First-principles data

orthorhombic NbW₂ReSe₈ [Imm2], neutral interstitial F (Fᵢ), 24-atom host supercell / r2SCAN+D3(BJ) / largest shift of a host atom 0.173 Å
trigonal Hf₄TaSe₁₀ [P3̄m1], neutral interstitial F (Fᵢ), 45-atom host supercell / r2SCAN+D3(BJ) / largest shift of a host atom 0.517 Å
orthorhombic Nb₄WCr₃N₄ [Amm2], neutral vacant Cr site (VCr) (14-fold site), 24-atom host supercell / r2SCAN / largest shift of a host atom 0.079 Å
In5NP4 [I-4], neutral In vacancy (next to 1 N), 30-atom cell / r2SCAN / largest shift of a host atom 2.461 Å
orthorhombic uranium boron carbide [Cmcm], neutral interstitial H (Hᵢ), 24-atom host supercell / r2SCAN / largest shift of a host atom 0.055 Å
orthorhombic ordered In₀.₂₅Ga₀.₇₅P₀.₅As₀.₅ [Pmm2], neutral interstitial H (Hᵢ), 32-atom host supercell / r2SCAN / largest shift of a host atom 0.429 Å
monoclinic Pd₂AsSe [P2₁/c], neutral native Se interstitial (Seᵢ), 32-atom host supercell / r2SCAN / largest shift of a host atom 0.831 Å
tetragonal ordered Ge₀.₄Si₀.₆ [I4₁], neutral interstitial Li (Liᵢ), 40-atom host supercell / r2SCAN / largest shift of a host atom 0.089 Å
rhombohedral TiCrC [R3m], neutral native Cr interstitial (Crᵢ), 36-atom host supercell / r2SCAN / largest shift of a host atom 0.334 Å
tetragonal EuCd₁₁ [I4₁/amd], neutral interstitial He (Heᵢ), 24-atom host supercell / PBEsol / largest shift of a host atom 0.605 Å
monoclinic PdAu₃Cu₃Sn₅ [Cm], neutral vacant Sn site (VSn) (site 1 of 5), 36-atom host supercell / r2SCAN / largest shift of a host atom 2.326 Å
monoclinic CaAg₈Zn₄ [C2/m], neutral native Ca interstitial (Caᵢ), 26-atom host supercell / r2SCAN / largest shift of a host atom 2.523 Å
hexagonal Pt₃Pd₃Zn [P6₃/m], neutral interstitial O (Oᵢ), 28-atom host supercell / r2SCAN / largest shift of a host atom 0.303 Å
trigonal NbSnS₂Se₂ [P3̄m1], neutral native S interstitial (Sᵢ), 24-atom host supercell / r2SCAN+D3(BJ) / largest shift of a host atom 1.446 Å
triclinic TiMo₆CrN₈ [P1̄], neutral interstitial C (Cᵢ), 32-atom host supercell / r2SCAN / largest shift of a host atom 0.851 Å
cubic Ti₃AuH₃ [Pm3̄n], neutral interstitial C (Cᵢ), 28-atom host supercell / r2SCAN / largest shift of a host atom 1.238 Å
orthorhombic Al₅N₃O₃ [Pmm2], neutral native O interstitial (Oᵢ), 44-atom host supercell / HSE06 / largest shift of a host atom 0.639 Å
monoclinic Na₂In₂SiS₆ [Cc], neutral native S interstitial (Sᵢ), 44-atom host supercell / HSE06 / largest shift of a host atom 0.626 Å
EuTa2O6 [P4/mmm], neutral Li interstitial, 36-atom cell / PBEsol / largest shift of a host atom 0.229 Å
monoclinic ZrBr₂I₂ [C2/c], neutral native Br interstitial (Brᵢ), 30-atom host supercell / rVV10 / largest shift of a host atom 0.846 Å
trigonal Nb₆Mn₃O₁₁ [P3̄m1], neutral native Nb interstitial (Nbᵢ), 40-atom host supercell / r2SCAN (remark: not the ground state) / largest shift of a host atom 0.293 Å
rhombohedral Ba₆PtAu₂Zn [R3], neutral Zn antisite on the Au site (ZnAu) (next to 1 Zn), 30-atom host supercell / r2SCAN / largest shift of a host atom 0.197 Å
K3YCl6 [R-3], neutral Ne interstitial, 30-atom cell / r2SCAN (remark: doubtful: the cell, or its vacuum, may be too small for this result) / largest shift of a host atom 0.820 Å
monoclinic TiSi₇C₈ [Cm], neutral native Ti interstitial (Tiᵢ), 64-atom host supercell / HSE06 / largest shift of a host atom 0.322 Å
monoclinic K₂AgVS₄ [C2/c], neutral native S interstitial (Sᵢ), 32-atom host supercell / HSE06 / largest shift of a host atom 0.595 Å
orthorhombic NiAu₄Cu₃Sn₄ [Pmmm], neutral native Sn interstitial (Snᵢ), 24-atom host supercell / r2SCAN (remark: doubtful: a label or description may not fit the structure that was computed) / largest shift of a host atom 3.014 Å
hexagonal Mg₃Pd [P6₃cm], neutral interstitial O (Oᵢ), 24-atom host supercell / r2SCAN / largest shift of a host atom 0.368 Å
Ag9In2Ga [P4/mmm], neutral In interstitial, 24-atom cell / r2SCAN / largest shift of a host atom 1.941 Å
tetragonal Nb₂MoGa₂ [P4/mbm], neutral interstitial H (Hᵢ), 30-atom host supercell / r2SCAN / largest shift of a host atom 0.061 Å
monoclinic La₄As₂SbBi [P2/m], neutral interstitial H (Hᵢ), 32-atom host supercell / r2SCAN / largest shift of a host atom 0.178 Å
rhombohedral MgAg₃Ga₃ [R3̄], neutral interstitial C (Cᵢ), 28-atom host supercell / PBEsol / largest shift of a host atom 1.749 Å
trigonal Ba₃ZrTi₂O₉ [P3̄m1], neutral interstitial F (Fᵢ), 30-atom host supercell / r2SCAN / largest shift of a host atom 0.275 Å